At the r2SCAN level, Li5Be2Cd3P5 (C2) shows a calculated band gap E_g of 1.62 eV.
According to r2SCAN, TlPtF3 (Pm-3m) has a calculated band gap E_g of 0.85 eV.
At the HSE06 level, TlAlF4 (I4/mcm) shows a calculated band gap E_g of 5.39 eV.
At the HSE06 level, KCN (R-3m) shows a calculated band gap E_g of 6.53 eV.